{"formula": "Cd2CaSr2Sb2F4", "sg": "I4/mmm, #139", "xc": "HSE06", "calculated band gap [eV]": 1.66}
{"formula": "RuFeDySiC", "sg": "Amm2, #38", "xc": "r2SCAN", "remark": "4f levels left out", "calculated band gap [eV]": 0.00}
{"formula": "Al2Si8C9O", "sg": "P3m1, #156", "xc": "HSE06", "calculated band gap [eV]": 0.00}
{"formula": "Al2HgMg4Te8", "sg": "I-4m2, #119", "xc": "QSGW", "calculated band gap [eV]": 2.50}